DFT results

Compound  Functional  ΔE relative to I-43d [meV atom⁻¹]
spinel Zr3N4  r2SCAN meta-GGA  -18.01